Computed values

Calculations on ZrAu (P4/mmm) with rSCAN yield a density of states within about 0.2 eV of the Fermi energy of 1.071 states/eV per atom and an avg. Fermi velocity vF of 5.212 10⁵ m/s.

As measured, bulk Rb1 Sb1 (P212121) has a band gap of 0.88 eV. Calculations on orthorhombic Rb1 Sb1 (001) (P2₁2₁2₁, No. 19) (6.4 Å film) with HSE06 yield a calculated smallest direct gap of 1.404 eV.

With PBEsol, we obtain for the neutral V_Si defect in tetragonal Fe1 Mn2 Si1 (I4/mmm, No. 139) (32-atom cell) (remark: doubtful) a density of states within about 0.4 eV of the Fermi energy of 0.978 states/eV per atom, a spin polarization near the Fermi level of 73.12 %, a total magnetic moment per cell of 12.08 μB and a largest local spin magnetic moment μ_spin of 2.418 μB.

With SG4, we obtain for the Au_Ru defect in L12 NbRu₃ (Pm3̄m, No. 221) (1 in 24) (remark: doubtful: it includes the strain energy of another functional's geometry) an energy of substitution of -0.2 eV.